A Zn atom (bonded to 4 O; to 5 O without the defect; 3.68 Å from the defect) at an O vacancy (charge +2; the missing O was bonded to 3 In and 1 Zn; nearest metals In at 2.2 Å, In at 2.4 Å, Zn at 2.5 Å, In at 2.5 Å and Zn at 3.1 Å) in amorphous-phase InGaZnO4 was studied in HSE06 on r²SCAN geometries (remark: such values missed their lab check; a learned potential made the glass), where its ⁶⁷Zn NQCC (C_Q) equals 38.8 MHz. Within LAK on r²SCAN geometries, a Zn atom (bonded to 4 O; 2.29 Å from the defect) at interstitial H (charge -1; as H on metal; nearest metals In at 1.8 Å, Zn at 2.3 Å, Zn at 2.7 Å, Zn at 2.9 Å and Zn at 3.0 Å) in amorphous InZnO_x (In/Zn = 1/1) (remark: such values missed their lab check; a learned potential made the glass; usually not the lowest form at this charge; includes a lasting rearrangement of the glass) is found to have a ⁶⁷Zn NQCC (C_Q) of 30.6 MHz. A Zn atom (neighbours O at 1.93, 1.98 and 2.00 Å; H at 1.69 Å; nearest metal Zn at 2.79 Å; 1.69 Å from the defect) at an O vacancy holding two H (charge +2; as one H on metal and a hydroxyl; the missing O was bonded to 1 In and 3 Zn; nearest metals Zn at 1.9 Å, Zn at 1.9 Å, In at 2.4 Å, Zn at 2.5 Å and Zn at 3.0 Å) in amorphous InZnO_x (In/Zn = 1/3) was studied in LAK on r²SCAN geometries (remark: such values missed their lab check; a learned potential made the glass; the sign means little, as η is near 1), where its ⁶⁷Zn NQCC (C_Q) equals -11.2 MHz and its ηQ equals 0.94. A Zn atom (bonded to 4 O; 3.85 Å from the defect) at an O vacancy (charge +2; the missing O was bonded to 1 Ga and 2 Zn; nearest metals Zn at 1.9 Å, Ga at 2.4 Å, Zn at 2.5 Å, Ga at 2.8 Å and Zn at 3.6 Å) in amorphous In-Ga-Zn oxide (In:Ga:Zn = 1:3:6) was studied in HSE06 on r²SCAN geometries (remark: such values missed their lab check; a learned potential made the glass), where its ⁶⁷Zn NQCC (C_Q) equals 20.0 MHz. A Zn atom (bonded to 4 O; 3.91 Å from the defect) at an O vacancy (charge 0; the missing O was bonded to 1 In and 3 Zn; nearest metals Zn at 1.5 Å, Zn at 1.7 Å, Zn at 1.8 Å, In at 2.3 Å and Zn at 3.3 Å) in amorphous indium gallium zinc oxide with an atomic ratio of In:Ga:Zn = 1:1:4 was studied in r²SCAN (remark: such values missed their lab check; a learned potential made the glass), where its ⁶⁷Zn NQCC (C_Q) equals 12.7 MHz and its ηQ equals 0.56. A Zn atom (bonded to 5 O; 2.26 Å from the defect) at interstitial H (charge +1; as a hydroxyl; nearest metals Zn at 2.3 Å, Zn at 2.4 Å, Zn at 2.4 Å, In at 2.5 Å and Ga at 3.0 Å) in amorphous indium gallium zinc oxide with an atomic ratio of In:Ga:Zn = 4:2:3 was studied in HSE06 on r²SCAN geometries (remark: such values missed their lab check; a learned potential made the glass), where its ⁶⁷Zn NQCC (C_Q) equals 9.9 MHz. A Zn atom (bonded to 5 O; to 4 O without the defect; 2.99 Å from the defect) at an O vacancy (charge +2; the missing O was bonded to 2 In and 1 Ga; nearest metals In at 2.2 Å, Ga at 2.7 Å, Zn at 2.7 Å, In at 2.7 Å and Zn at 3.0 Å) in amorphous indium gallium zinc oxide with an atomic ratio of In:Ga:Zn = 2:1:1 was studied in LAK on r²SCAN geometries (remark: such values missed their lab check; a learned potential made the glass), where its ⁶⁷Zn NQCC (C_Q) equals 22.9 MHz. Within r²SCAN, a Zn atom (bonded to 4 O; 3.60 Å from the defect) at an O vacancy (charge 0; the missing O was bonded to 1 In and 2 Zn; nearest metals In at 1.2 Å, Zn at 2.3 Å, Zn at 2.4 Å, In at 3.0 Å and Zn at 3.1 Å) in amorphous indium gallium zinc oxide with an atomic ratio of In:Ga:Zn = 2:1:3 (remark: such values missed their lab check; a learned potential made the glass; includes a lasting rearrangement of the glass) is found to have a ⁶⁷Zn NQCC (C_Q) of 20.5 MHz and a ηQ of 0.88. Within r²SCAN with semicore states, a Zn atom (bonded to 5 O at 1.98 to 2.29 Å) in amorphous indium gallium zinc oxide with an atomic ratio of In:Ga:Zn = 5:1:6 (pristine structure from quench run 3) (remark: such values missed their lab check; a learned potential made the glass) is found to have a ⁶⁷Zn NQCC (C_Q) of 21.9 MHz.